Computed values

| formula | case | functional | remark | log10 of the rate constant of the reaction from the adsorbed state in s⁻¹ (250 °C) |
|---|---|---|---|---|
| SiOCH model surface of methylated a-SiO2 (2.8 Si-CH3/nm², 1.4 OH/nm²) | reaction butanal → C4H8O(CH3)* (in which the surface's Si-C bond parts, with what it took from the surface in brackets), 1.45 nm² supercell, gas pressure 10 Pa | transition-state theory on rev-vdW-DF2//r²SCAN+rVV10 | this method missed its lab check on sticking probabilities; one patch of a glass that a learned potential made; the slab may have a lower form; with estimated vibrations | -13.5 |